We ran DFT-PBE on In3NPAs (P3m1) and found that its density of states within about 0.2 eV of the Fermi level is 0.116 states/eV per atom.